First-principles data

| formula | space group | system | method | remark | (+1/+2) defect level above the top of the valence band [eV] | (+1/+2) defect level below the bottom of the conduction band [eV] | (0/+1) defect level above the top of the valence band [eV] | (0/+1) defect level below the bottom of the conduction band [eV] |
|---|---|---|---|---|---|---|---|---|
| Zn4B6O13 | I-43m | interstitial Zn | r2SCAN with HSE06 band edges | further charges may be stable | 3.16 | 2.32 | 3.71 | 1.77 |